First-principles data

With HSE, we obtain for Mo2PtCo (Pmm2) a compression modulus of 299 GPa.
Calculations on Na5Al2 (R-3m) with GGA-PBEsol yield a compression modulus of 17 GPa.